| Formula | System | Functional | Remark | a-axis Born effective charge averaged over the Ce atoms [e] | Site-averaged b-axis Born effective charge of cerium [e] | Average dynamical effective charge of cerium in the c direction [e] | a-axis Born effective charge averaged over the O atoms [e] | Site-averaged b-axis Born effective charge of oxygen [e] | Average dynamical effective charge of oxygen in the c direction [e] |
|---|---|---|---|---|---|---|---|---|---|
| Ce-substituted perovskite SrZrO3 (1 Ce on Zr sites per 8 formula units) | stress-free, space group P-1, pseudocubic axes a ≤ b ≤ c | PBEsol on r²SCAN+rVV10 geometries | not checked against measurements | 5.36 | 5.33 | 5.44 | -2.78 | -2.80 | -2.79 |